Computed values

orthorhombic SrPd (No. 63), mobile electrons by r2SCAN + spin-orbit coupling (remark: The undoped crystal's own electrons and holes change the coefficient by 10 μV/K or more up to 10²⁰ per cm³ at 300 K, up to 10²¹ at 600 K and up to 10²¹ at 900 K, and the second set's often at heavier doping and lower temperature too. Those values hang on the overlap, and on giving electrons and holes the same relaxation time) → thermopower at 300 K for a doping level of 1e+18 cm⁻³ -2 μV/K, thermopower at 300 K for a doping level of 1e+19 cm⁻³ -3 μV/K, thermopower at 300 K for a doping level of 1e+20 cm⁻³ -11 μV/K, thermopower at 300 K for a doping level of 1e+21 cm⁻³ -29 μV/K
triclinic Ca2ZrTiSi2O10 (No. 2), hole transport by r2SCAN + spin-orbit coupling → thermopower at 300 K for a doping level of 1e+18 cm⁻³ 696 μV/K, thermopower at 300 K for a doping level of 1e+19 cm⁻³ 498 μV/K, thermopower at 300 K for a doping level of 1e+20 cm⁻³ 303 μV/K, thermopower at 300 K for a doping level of 1e+21 cm⁻³ 138 μV/K
monoclinic PtSnS4 (No. 10), hole transport by r2SCAN + spin-orbit coupling (remark: The undoped crystal's own electrons and holes change the coefficient by 10 μV/K or more up to 10¹⁸ per cm³ at 900 K, and the second set's often at heavier doping and lower temperature too. Those values hang on the gap, and on giving electrons and holes the same relaxation time. r2SCAN usually makes a gap too narrow. HSE06 gives these bands a gap of 1.82 eV) → thermopower at 300 K for a doping level of 1e+18 cm⁻³ 573 μV/K, thermopower at 300 K for a doping level of 1e+19 cm⁻³ 375 μV/K, thermopower at 300 K for a doping level of 1e+20 cm⁻³ 183 μV/K, thermopower at 300 K for a doping level of 1e+21 cm⁻³ 59 μV/K
triclinic Ag2CdZn3Ga2S8 (No. 1), hole transport by HSE06 + spin-orbit coupling → thermopower at 300 K for a doping level of 1e+18 cm⁻³ 546 μV/K, thermopower at 300 K for a doping level of 1e+19 cm⁻³ 352 μV/K, thermopower at 300 K for a doping level of 1e+20 cm⁻³ 182 μV/K, thermopower at 300 K for a doping level of 1e+21 cm⁻³ 73 μV/K
monoclinic Ag2PdP2O7 (No. 15), mobile electrons by HSE06 + spin-orbit coupling → thermopower at 300 K for a doping level of 1e+18 cm⁻³ -647 μV/K, thermopower at 300 K for a doping level of 1e+19 cm⁻³ -449 μV/K, thermopower at 300 K for a doping level of 1e+20 cm⁻³ -253 μV/K, thermopower at 300 K for a doping level of 1e+21 cm⁻³ -82 μV/K
orthorhombic BaIn2Te4 (No. 66), hole transport by r2SCAN + spin-orbit coupling (remark: The undoped crystal's own electrons and holes change the coefficient by 10 μV/K or more up to 10¹⁸ per cm³ at 900 K, and the second set's often at heavier doping and lower temperature too. Those values hang on the gap, and on giving electrons and holes the same relaxation time. r2SCAN usually makes a gap too narrow. HSE06 gives these bands a gap of 1.40 eV) → thermopower at 300 K for a doping level of 1e+18 cm⁻³ 555 μV/K, thermopower at 300 K for a doping level of 1e+19 cm⁻³ 358 μV/K, thermopower at 300 K for a doping level of 1e+20 cm⁻³ 172 μV/K, thermopower at 300 K for a doping level of 1e+21 cm⁻³ 45 μV/K
hexagonal ScIr3B4 (No. 176), hole transport by r2SCAN + spin-orbit coupling (remark: The undoped crystal's own electrons and holes change the coefficient by 10 μV/K or more up to 10²¹ per cm³ at 300 K, up to 10²¹ at 600 K and up to 10²¹ at 900 K, and the second set's often at heavier doping and lower temperature too. Those values hang on the overlap, and on giving electrons and holes the same relaxation time. r2SCAN can close a real gap. HSE06 gives these bands no gap) → thermopower at 300 K for a doping level of 1e+18 cm⁻³ 27 μV/K, thermopower at 300 K for a doping level of 1e+19 cm⁻³ 27 μV/K, thermopower at 300 K for a doping level of 1e+20 cm⁻³ 25 μV/K, thermopower at 300 K for a doping level of 1e+21 cm⁻³ 14 μV/K
tetragonal Mg6CdZnO8 (No. 123), mobile electrons by r2SCAN + spin-orbit coupling → thermopower at 300 K for a doping level of 1e+18 cm⁻³ -354 μV/K, thermopower at 300 K for a doping level of 1e+19 cm⁻³ -169 μV/K, thermopower at 300 K for a doping level of 1e+20 cm⁻³ -48 μV/K
tetragonal Al2GeO (No. 122), mobile electrons by r2SCAN + spin-orbit coupling (remark: The undoped crystal's own electrons and holes change the coefficient by 10 μV/K or more up to 10²⁰ per cm³ at 300 K, up to 10²⁰ at 600 K and up to 10²⁰ at 900 K, and the second set's often at heavier doping and lower temperature too. Those values, of which some even have their sign reversed, hang on the overlap, and on giving electrons and holes the same relaxation time. r2SCAN can close a real gap. HSE06 gives these bands no gap) → thermopower at 300 K for a doping level of 1e+18 cm⁻³ 10 μV/K, thermopower at 300 K for a doping level of 1e+19 cm⁻³ 10 μV/K, thermopower at 300 K for a doping level of 1e+20 cm⁻³ 6 μV/K, thermopower at 300 K for a doping level of 1e+21 cm⁻³ -15 μV/K
monoclinic HgZn2Te3 (No. 9), hole transport by r2SCAN + spin-orbit coupling (remark: The undoped crystal's own electrons and holes change the coefficient by 10 μV/K or more up to 10¹⁸ per cm³ at 900 K, and the second set's often at heavier doping and lower temperature too. Those values hang on the gap, and on giving electrons and holes the same relaxation time. r2SCAN usually makes a gap too narrow. HSE06 gives these bands a gap of 1.14 eV) → thermopower at 300 K for a doping level of 1e+18 cm⁻³ 446 μV/K, thermopower at 300 K for a doping level of 1e+19 cm⁻³ 254 μV/K, thermopower at 300 K for a doping level of 1e+20 cm⁻³ 95 μV/K, thermopower at 300 K for a doping level of 1e+21 cm⁻³ 28 μV/K
orthorhombic SrLaGa3O7 (No. 35), hole transport by r2SCAN + spin-orbit coupling → thermopower at 300 K for a doping level of 1e+18 cm⁻³ 622 μV/K, thermopower at 300 K for a doping level of 1e+19 cm⁻³ 425 μV/K, thermopower at 300 K for a doping level of 1e+20 cm⁻³ 238 μV/K, thermopower at 300 K for a doping level of 1e+21 cm⁻³ 98 μV/K
monoclinic IrSiTe (No. 14), hole transport by r2SCAN + spin-orbit coupling (remark: The undoped crystal's own electrons and holes change the coefficient by 10 μV/K or more up to 10¹⁸ per cm³ at 900 K, and the second set's often at heavier doping and lower temperature too. Those values hang on the gap, and on giving electrons and holes the same relaxation time. r2SCAN usually makes a gap too narrow. HSE06 gives these bands a gap of 1.51 eV) → thermopower at 300 K for a doping level of 1e+18 cm⁻³ 519 μV/K, thermopower at 300 K for a doping level of 1e+19 cm⁻³ 327 μV/K, thermopower at 300 K for a doping level of 1e+20 cm⁻³ 175 μV/K, thermopower at 300 K for a doping level of 1e+21 cm⁻³ 70 μV/K